Q: What does PET-OMat-S+D3(BJ) (machine-learned potential) give for ZnCdS₂ [P3m1]?
A: The V/N is 22.2 Å3/atom.

Q: What does LDA give for alpha-SnSe [Pnma]?
A: The E_f is -0.43 eV per atom.
Experimentally, it has a formation enthalpy of -91 kJ/mol.

Q: What does r2SCAN give for InAlBi2 [Amm2]?
A: The V/N is 28.4 Å3/atom.

Task: estimate the GW (G₀W₀@PBE) result for ZnMgTl₂H₆ [Fm-3m] (biaxial ε∥ = +2.4%, (110) plane).
Answer: computed minimum direct band gap 1.694 eV